Simulation summary

r2SCAN predicts that Y2BiRuO8 (Cmmm) has a c-axis hole effective mass of 27 mₑ and a hole effective mass along the a axis of 37 mₑ.
r2SCAN+U gives Na2ZnCoF6 (P21/c) an atomic volume of 11.6 Å3/atom.